Calculated properties

When Sr2HfBiO6 (P-1) is calculated with SevenNet-0 (machine-learned potential), the VRH shear modulus G is 58.56 GPa, the Young's modulus (Voigt–Reuss–Hill average) is 152.7 GPa, the ν (Hill average) is 0.304, the speed of sound (longitudinal, polycrystalline) is 5.357 km/s, the polycrystalline transverse sound velocity is 2.844 km/s and the elastic Debye temperature θ$_{D}$ is 382.8 K.